DFT results

BeGa2SiAs4 (I-4), interstitial H / the study of a defect (r²SCAN, against HSE06's band edges) / E_form (mid-gap Fermi level, growth conditions favoring the defect): 2.05 eV
As4S3 (No. 62), hydrogen in an interstitial position / the study of a defect (r²SCAN+rVV10, against HSE06's band edges) / E_form (mid-gap Fermi level, growth conditions favoring the defect): 1.85 eV
HfAlLaBaO6 (No. 146), silver in an interstitial position / the study of a defect (r²SCAN, against HSE06's band edges) / E_form (mid-gap Fermi level, growth conditions favoring the defect): 5.87 eV / Ag_i formation energy (EF at midgap, elemental Ag reference): 5.87 eV
monoclinic AlGaO3 (No. 12), hydrogen in an interstitial position / the study of a defect (r²SCAN, against HSE06's band edges) / E_form (mid-gap Fermi level, growth conditions favoring the defect): 0.64 eV
Ac3Si6N11 (No. 100), boron substituting for silicon / the study of a defect (r²SCAN, against HSE06's band edges, with one trapped carrier's self-interaction removed) / E_form (mid-gap Fermi level, growth conditions favoring the defect): 1.09 eV
BiAgCs2Se3 (No. 198), hydrogen in an interstitial position / the study of a defect (r²SCAN+rVV10, against HSE06's band edges) / E_form (mid-gap Fermi level, growth conditions favoring the defect): 1.34 eV / H⁺ interstitial formation energy at the valence band edge: 0.28 eV
AgBeAlTe3 (Cm), interstitial H / the study of a defect (r²SCAN+rVV10, against HSE06's band edges) / E_form (mid-gap Fermi level, growth conditions favoring the defect): 0.94 eV
defect chalcopyrite CdGa2S4 (I-4), Zn on Ga's site / the study of a defect (r²SCAN+rVV10, against HSE06's band edges, with one trapped carrier's self-interaction removed) / E_form (mid-gap Fermi level, growth conditions favoring the defect): 0.51 eV
SiI2 (No. 176), hydrogen in an interstitial position / the study of a defect (r²SCAN+rVV10, against HSE06's band edges) / E_form (mid-gap Fermi level, growth conditions favoring the defect): 1.87 eV / H⁺ interstitial formation energy at the valence band edge: 1.26 eV
WMg3O6 (No. 146), chlorine in an interstitial position / the study of a defect (r²SCAN, against HSE06's band edges) / E_form (mid-gap Fermi level, growth conditions favoring the defect): 5.95 eV / Cl_i formation energy (EF at midgap, elemental Cl reference): 4.75 eV
ordered Hg0.5Cd0.5BeTe2 (No. 82), hydrogen in an interstitial position / the study of a defect (r²SCAN, against HSE06's band edges) / E_form (mid-gap Fermi level, growth conditions favoring the defect): 2.01 eV
BeZnO2 (No. 92), gold in an interstitial position / the study of a defect (r²SCAN, against HSE06's band edges) / E_form (mid-gap Fermi level, growth conditions favoring the defect): 4.83 eV / Au_i formation energy (EF at midgap, elemental Au reference): 4.83 eV